Calculated properties

DFT-PBEsol predicts that orthorhombic ScTaO4 [Cmmm] has a hole conductivity effective mass (directional harmonic mean) of 2.102 m_e, a G_VRH of 96.21 GPa, a Hill-averaged Young's modulus of 249.2 GPa, a Poisson's ratio (Voigt–Reuss–Hill average) of 0.295 and a longitudinal sound speed in the polycrystalline material of 6.971 km/s. vdW-DF3-opt1 gives trigonal Cd3Mg3S2Se4 [P3m1] a hole conductivity effective mass (directional harmonic mean) of 0.450 m_e. mBJ gives LiScAuAl [F-43m] a hole conductivity effective mass (directional harmonic mean) of 0.477 m_e. DFT-PBEsol gives trigonal YLiSe2 [P-3m1] a hole conductivity effective mass (directional harmonic mean) of 0.403 m_e, a G_VRH of 27.63 GPa, a Hill-averaged Young's modulus of 68.02 GPa, a C11 of 99.26 GPa and a C12 of 30.14 GPa. MGGAC predicts that monoclinic BeZn3S2Se2 [Pm] has a hole conductivity effective mass (directional harmonic mean) of 0.484 m_e. DFT (LDA) gives trigonal Ca3Zn5O8 [P3m1] a hole conductivity effective mass (directional harmonic mean) of 1.174 m_e. vdW-DF3-opt2 predicts that Cd2Sn3O8 [C2/m] (remark: doubtful) has a hole conductivity effective mass (directional harmonic mean) of 2.877 m_e. DFT-r2SCAN gives BeInAlSe4 [I-4] a hole conductivity effective mass (directional harmonic mean) of 0.450 m_e. vdW-DF-cx predicts that tetragonal KTl2NbSe4 [I-42m] has a hole conductivity effective mass (directional harmonic mean) of 0.517 m_e. DFT-r2SCAN gives CdAlSbSe [R3m] a hole conductivity effective mass (directional harmonic mean) of 0.212 m_e. DFT-r2SCAN gives tetragonal PbGaAlO4 [P4/nbm] a hole conductivity effective mass (directional harmonic mean) of 0.885 m_e. DFT-r2SCAN gives trigonal ZrSn2O6 [P-31m] (remark: doubtful) a hole conductivity effective mass (directional harmonic mean) of 1.373 m_e. rMGGAC gives monoclinic Li2YSbTe2Se2 [P2/m] a hole conductivity effective mass (directional harmonic mean) of 0.293 m_e. r²SCAN+D3(BJ)-ATM gives orthorhombic MgZnGeO4 [Imma] (remark: doubtful) a hole conductivity effective mass (directional harmonic mean) of 1.392 m_e. DFT (LDA) predicts that tetragonal YInAl2N4 [I-4] (remark: doubtful) has a hole conductivity effective mass (directional harmonic mean) of 1.329 m_e. N12 gives orthorhombic InPO4 [C2221] (remark: doubtful: it relaxed to a cell whose proportions differ from the given one's by over 8%) a hole conductivity effective mass (directional harmonic mean) of 6.725 m_e and a relative total energy (I41/amd phase taken as zero) of 4.28 meV atom⁻¹. r²SCAN+rVV10 gives rhombohedral SrPbSn2O6 [R3] a hole conductivity effective mass (directional harmonic mean) of 1.581 m_e. DFT-HSE06 gives orthorhombic MgYNO [Pmc21] (remark: doubtful) a hole conductivity effective mass (directional harmonic mean) of 0.550 m_e. DFT-PBEsol gives RbAgAu2Se2 [C2/m] a hole conductivity effective mass (directional harmonic mean) of 0.400 m_e, a G_VRH of 7.74 GPa, a Hill-averaged Young's modulus of 19.74 GPa, a Poisson's ratio (Voigt–Reuss–Hill average) of 0.275 and a longitudinal sound speed in the polycrystalline material of 1.860 km/s. DFT-r2SCAN predicts that trigonal Ba3SSe2 [P-3m1] has a hole conductivity effective mass (directional harmonic mean) of 0.571 m_e. DFT-r2SCAN predicts that KBaAs [F-43m] (remark: doubtful) has a hole conductivity effective mass (directional harmonic mean) of 1.274 m_e. DFT-PBEsol predicts that rhombohedral Zn5S3SeTe [R3m] (remark: doubtful: the gap is so narrow that the bands may be inverted) has a hole conductivity effective mass (directional harmonic mean) of 0.245 m_e. r²SCAN-L predicts that Cd2Zn2SSe3 [Amm2] has a hole conductivity effective mass (directional harmonic mean) of 0.275 m_e. DFT-PBEsol gives CsAsO3 [Pmmn] (remark: doubtful) a hole conductivity effective mass (directional harmonic mean) of 3.105 m_e. DFT-PBEsol predicts that cubic Cs3SO4F [P-43m] (remark: doubtful) has a hole conductivity effective mass (directional harmonic mean) of 2.588 m_e. DFT-PBEsol gives Sr2Ca2Mg2P2BiSb [Cm] a hole conductivity effective mass (directional harmonic mean) of 0.354 m_e, a G_VRH of 25.40 GPa, a Hill-averaged Young's modulus of 63.10 GPa, a frequency of the highest optical mode at Γ in the computed cell of 307.8 cm-1, a mixing energy relative to SrCaMgPSb and SrCaMgPBi in the Cmc21 structure of 0.934 meV atom⁻¹ and a Poisson's ratio (Voigt–Reuss–Hill average) of 0.242. DFT-r2SCAN predicts that cubic Ba2LaFeO6 [Fm-3m] (remark: not the ground state; doubtful) has a hole conductivity effective mass (directional harmonic mean) of 1.762 m_e. DFT (LDA) predicts that monoclinic MgZnSn2Se3Te [Cm] (remark: doubtful: the gap is so narrow that the bands may be inverted) has a hole conductivity effective mass (directional harmonic mean) of 0.161 m_e. LDA (VWN) gives orthorhombic Ca3SnSe4 [Cmmm] a hole conductivity effective mass (directional harmonic mean) of 0.709 m_e. DFT-PBEsol predicts that trigonal Sr2MgTe3 [P-3m1] has a hole conductivity effective mass (directional harmonic mean) of 0.308 m_e, a G_VRH of 21.55 GPa, a Hill-averaged Young's modulus of 54.74 GPa, a C11 of 64.02 GPa and a C12 of 25.63 GPa. AK13 predicts that orthorhombic Ga3AlP2N2 [Cmm2] (remark: doubtful) has a hole conductivity effective mass (directional harmonic mean) of 0.374 m_e. r²SCAN+D3(BJ) predicts that orthorhombic LaYSe3 [Fdd2] has a hole conductivity effective mass (directional harmonic mean) of 0.690 m_e and a mixing energy relative to La2Se3 and Y2Se3 in the Fddd structure of 19.86 meV atom⁻¹.